DFT (LDA) run on InB2N3 (Amm2, orthorhombic) (remark: doubtful) finished: hole effective mass (harmonic mean over directions) = 0.659 m_0